Computed values

1. amorphous InGaZnO4, In atom (bonded to 5 O; 3.88 Å from the defect) at an O vacancy (charge +2; the missing O was bonded to 1 Ga and 3 Zn; nearest metals Zn at 2.1 Å, Zn at 2.6 Å, Zn at 2.7 Å, Ga at 2.9 Å and In at 3.5 Å): r2SCAN (remark: not checked against measurements; a learned potential made the glass; without the cell's charged background, about 0.2 eV higher per unit of positive charge; with the core hole its sign may differ) initial-state contribution to the In 1s binding energy shift from the average over In atoms in the defect-free film 0.37 eV, initial-state ΔBE(In 1s) vs. the same atom without the defect 0.06 eV